DFT results

Formula & Symmetry & System & Theory & Result \\
\hline
Ni2Al & I4/mcm & at 8 GPa & PBEsol & volume 11.3 Å3/atom \\
Sr3LaFe4C4 & I4mm & - & PBEsol & volume 17.3 Å3/atom \\
YScCu6 & P4/mmm & - & HSE06 & E_f -0.11 eV/atom \\
ordered CdS0.5Se0.25Te0.25 & I-4 & - & PBEsol & bulk modulus K 53 GPa \\
Ru2PtAl3 & Cmmm & - & LDA & N(E) within ~0.2 eV of E_F 0.272 states/eV per atom \\
Lu2MnCo2 & Immm & on the lattice of Y2MnCo2 & PBEsol+DMFT & calculated band-gap energy 0.00 eV \\
Hf2CrN & P-3m1 & - & PBEsol & net magnetic moment μ 0.00 μ_B/atom \\
SeOF2 & P21/m & - & LDA & calculated band-gap energy 3.51 eV \\